First-principles data

Within DFT (PBEsol), diffusion of the interstitial B along the Σ3 (111)[1-10] symmetric tilt grain boundary in CsCl-type NiAl (remark: not checked against measurements) is found to have an energy change on moving the defect from bulk NiAl to the boundary (negative if energetically favourable) of -1.42 eV.